Calculated properties

* CdPb3SeTe3 (Amm2, No. 38): PET-OMat-S (machine-learned potential) atomic volume 32.9 Å³ per atom
* AlCu2Ba (Pmmn, No. 59), (0 1 0) slab, t_film = 6.9 Å: vdW-DF2 (remark: doubtful) density of states N(E) averaged over approximately E_F ± 0.2 eV 0.772 states/eV per atom
* Al3GaIn3N7 (R3m, No. 160), S incorporated on the N sublattice (SN) (site 3 of 7), 1/21 substitution: r2SCAN meta-GGA substitution energy E_sub 0.88 eV
* FeAgAsO4 (I-4, No. 82): optB86b-vdW net magnetization 0.57 μB per atom
* ordered ZnS0.25Te0.75 (Amm2, No. 38), Sb incorporated on the Te sublattice (SbTe) (site 1 of 2), 1/12 substitution: GGA-PBEsol substitution energy E_sub 1.39 eV
* LuCa4B3O10 (Cm, No. 8), Ge incorporated on the B sublattice (GeB) (site 2 of 2), 1/6 substitution: r2SCAN meta-GGA substitution energy E_sub 5.05 eV
* BaMnRhAs2 (I-4m2): GGA-PBEsol density of states N(E) averaged over approximately E_F ± 0.4 eV 0.760 states/eV per atom, spin polarization around the Fermi energy -7.31 %, maximum spin magnetic moment on a single atom 2.472 μ_B
* ZnCdGe2As4 (I-4, No. 82): PET-OMat-S (machine-learned potential) polycrystalline shear modulus in the Voigt-Reuss-Hill approximation 29.10 GPa, isotropic Young's modulus in the Voigt–Reuss–Hill (VRH) scheme 74.09 GPa, elastic modulus C11 81.02 GPa, elastic modulus C12 41.03 GPa, elastic modulus C13 41.85 GPa, elastic modulus C33 78.57 GPa
* Mo4Hf2CN5 (C2, No. 5), neutral N vacancy defect (VN) (site 2 of 3), 36-atom cell, μ_i = μ_i(pure element): PET-MAD-S 1.6 (machine-learned potential) E_form 2.97 eV
* Li5Tl2 (R-3m), neutral Li vacancy (site 1 of 3), 28-atom cell: r2SCAN meta-GGA density of states N(E) averaged over approximately E_F ± 0.4 eV 0.337 states/eV per atom
* NbSi7C8 (P-4m2, No. 115), neutral Si vacancy defect (VSi) (site 3 of 3), 64-atom cell, μ_i = μ_i(pure element): r2SCAN meta-GGA E_form 4.49 eV
* Ir5CrMo2 (Amm2, No. 38), neutral Mo on the Ir site (MoIr) (site 2 of 3), 32-site supercell: MS0 density of states N(E) averaged over approximately E_F ± 0.4 eV 0.676 states/eV per atom
* HfTi3Se8 (P1): SevenNet-l3i5+D3(BJ) (machine-learned potential) polycrystalline shear modulus in the Voigt-Reuss-Hill approximation 26.97 GPa, isotropic Young's modulus in the Voigt–Reuss–Hill (VRH) scheme 71.80 GPa, frequency of the highest optical mode at Γ in the computed cell 264.2 cm-1, HfSe2–TiSe2 mixing energy (Pca21 endmembers as reference) 6.421 meV per atom, VRH Poisson's ratio 0.331, aggregate compressional wave velocity V_P 4.064 km/s
* ZnSb2 (P43212, No. 96), (1 0 0) slab, t_film = 8.9 Å: r2SCAN+D3(BJ) IP 5.07 eV
* Na2CdGeO4 (I-4), (100) surface, 7.7 Å film: r2SCAN meta-GGA electron affinity (EA) 4.20 eV
* AlInPAs (Pmm2, No. 25), (0 1 0) slab, t_film = 10.2 Å: DFT-LDA (remark: doubtful: it includes the strain energy of another functional's geometry) specific surface energy 0.89 J/m²
* NiAgO2 (C2/c, No. 15): HSE12 net magnetization 0.25 μB per atom
* Ti3Hf3C2N4 (P3m1, No. 156), Nb incorporated on the Hf sublattice (NbHf) (site 2 of 3), 1/12 substitution: HSE06 hybrid DFT density of states N(E) averaged over approximately E_F ± 0.4 eV 0.245 states/eV per atom
* Al6Ca4O13 (I-43m, No. 217), Na incorporated on the Al sublattice (NaAl), 1/12 substitution: r2SCAN meta-GGA net magnetic moment of the simulation cell (spin only) 2 μ_B, maximum spin magnetic moment on a single atom 0.379 μ_B
* MoNb2Se2Te4 (P3m1, No. 156), P incorporated on the Se sublattice (PSe) (site 1 of 2), 1/8 substitution: rVV10 (remark: doubtful: the cells may differ in a second way, such as a distortion that only some of them made, so their differences needn't come from the stated change) substitution energy E_sub 0.89 eV
* FrRb2Ag3Sb2 (R-3m), neutral Fr-on-Rb antisite, 32-atom cell, from the pure elements: r2SCAN+rVV10 E_form 0.17 eV
* ordered W0.375Mo0.625 (Im-3m, No. 229), neutral Mo vacancy defect (VMo) (next to 8 Mo), in the tungsten-rich limit, using a cell of 32 atoms: r2SCAN meta-GGA E_form 3.22 eV
* In3Sc6CdMg2 (C2/m, No. 12): PET-MAD-S 1.6 (machine-learned potential) atomic volume 22.3 Å³ per atom
* Bi3SbGe2O10 (P1): MACE-MPA-0+D3(BJ) (machine-learned potential) atomic volume 14.6 Å³ per atom